{"formula": "reaction Al(CH₃)₃Br* + ZrBr₃* → Al(CH₃)₂Br* + Zr(CH₃)Br₃* on Al-terminated D023-ZrAl₃(110)", "xc": "rev-vdW-DF2", "remark": "this method missed its lab check; the saddle is only one stage's, and another may be higher; DFT didn't follow the whole path", "activation barrier from the separately adsorbed reactants [eV]": 0.20}
{"formula": "reaction Rh(MeCp)* + O* → Rh* + cyclo[C(CH3)(O)CHCHCHCH]* on Rh(100)", "xc": "r2SCAN+rVV10//rev-vdW-DF2", "remark": "the same calculation in rev-vdW-DF2 missed its lab check; a ligand is bound by another atom than usual; an adsorbate's ring lies on the surface, and has nearly left its metal; the saddle is only one stage's, and another may be higher; DFT didn't follow the whole path", "activation barrier from the separately adsorbed reactants [eV]": 2.06}
{"formula": "reaction MoCp(CO)2(NO)* + H* → Mo(CO)2(NO)* + CpH* on Mo(111)", "xc": "optB88-vdW//rev-vdW-DF2", "remark": "the same calculation in rev-vdW-DF2 missed its lab check; an adsorbate's ring lies on the surface, and has nearly left its metal; the saddle is only one stage's, and another may be higher; DFT didn't follow the whole path", "activation barrier from the separately adsorbed reactants [eV]": 1.54}
{"formula": "step Ir(CH₂CHCH₂)(CO)₃* + O* → Ir(CH₂CHCH₂)(CO)₂* + CO₂* on Ir(211) with a preadsorbed O coverage of 7.7 nm⁻²", "case": "periodic surface cell of 1.82 square nanometres", "xc": "rev-vdW-DF2", "remark": "this method missed its lab check on clean surfaces' barriers; an adsorbed state may be short-lived; it may split as it lands; the barrier may be too high, as the path starts above the reactants' lowest state; a lower path, on which other bonds change too, may exist", "activation barrier from the separately adsorbed reactants [eV]": 1.09}